Simulation summary

YAl<sub>3</sub>N<sub>4</sub> (Cm), platinum on the yttrium site (Pt<sub>Y</sub>), an ordered alloy | r²SCAN with HSE06 band edges | minimum stable charge state -2 e
rhombohedral BaTiO<sub>3</sub>, zinc on the barium site (Zn<sub>Ba</sub>) | hybrid DFT (HSE06) | minimum stable charge state 0.00 e
HfO<sub>2</sub> (Pca2<sub>1</sub>), cobalt interstitial (Co<sub>i</sub>) | r²SCAN with HSE06 band edges (remark: a lower state may be missing; a further charge may be stable) | minimum stable charge state -3 e
In<sub>3</sub>AlAs<sub>4</sub> (P-43m), silver on the indium site (Ag<sub>In</sub>), an ordered alloy | r²SCAN+rVV10 with HSE06 band edges (remark: a charge may not be stable; a further charge may be stable) | minimum stable charge state -2 e
Al<sub>4</sub>Sb<sub>3</sub>As (P-43m), ruthenium interstitial (Ru<sub>i</sub>), an ordered alloy | hybrid DFT (HSE06) (remark: a lower state may be missing; this method missed its lab check) | minimum stable charge state 0.00 e
MgZnO2 (Pmc21), interstitial Ar, an ordered alloy | r²SCAN with HSE06 band edges (remark: the carriers may be the host's own; a lower state may be missing; a further charge may be stable) | minimum stable charge state 0.00 e
WO<sub>3</sub> (P2<sub>1</sub>/c), platinum interstitial (Pt<sub>i</sub>) | r²SCAN with HSE06 band edges (remark: a lower state may be missing; a further charge may be stable) | minimum stable charge state 2 e
cubic AlSb, niobium on the aluminum site (Nb<sub>Al</sub>) | DD-RSH-CAM (remark: a charge may not be stable; a further charge may be stable) | minimum stable charge state -2 e
Zn2SnO4 (P4122), Er on Sn's site | DD-RSH-CAM (remark: this method missed its lab check) | minimum stable charge state -1 e
InAl<sub>3</sub>P<sub>4</sub> (P-43m), strontium on the indium site (Sr<sub>In</sub>), an ordered alloy | DD-RSH-CAM (remark: a further charge may be stable; this method missed its lab check) | minimum stable charge state -1 e
alpha-Ga<sub>2</sub>O<sub>3</sub> (R-3c), beryllium on the gallium site (Be<sub>Ga</sub>) | DD-RSH-CAM (remark: this method missed its lab check) | minimum stable charge state -1 e
Al<sub>7</sub>BN<sub>8</sub> (Cm), cobalt on the boron site (Co<sub>B</sub>), an ordered alloy | DD-RSH-CAM (remark: a charge may not be stable; the carriers may be the host's own; this method missed its lab check) | minimum stable charge state -2 e
InAl<sub>7</sub>N<sub>8</sub> (Cm), gold interstitial (Au<sub>i</sub>), an ordered alloy | DD-RSH-CAM (remark: a lower state may be missing; a further charge may be stable; this method missed its lab check) | minimum stable charge state -1 e
Aurivillius-phase SrBi<sub>2</sub>Ta<sub>2</sub>O<sub>9</sub> (Cmc2<sub>1</sub>), lithium on the bismuth site (Li<sub>Bi</sub>) | r²SCAN with HSE06 band edges (remark: a charge may not be stable; a further charge may be stable) | minimum stable charge state -2 e
Pb<sub>2</sub>ZrTiO<sub>6</sub> (R3m), vanadium on the lead site, on the 3a site with 9 O neighbours at a mean 2.77 Å | r²SCAN with HSE06 band edges (remark: the carriers may be the host's own; a charge may not be stable; a further charge may be stable; this method missed its lab check) | minimum stable charge state -2 e
stibnite Sb<sub>2</sub>S<sub>3</sub> (Pnma), fluorine interstitial (F<sub>i</sub>) | DD-RSH-CAM (remark: a lower state may be missing; a further charge may be stable; this method missed its lab check) | minimum stable charge state -1 e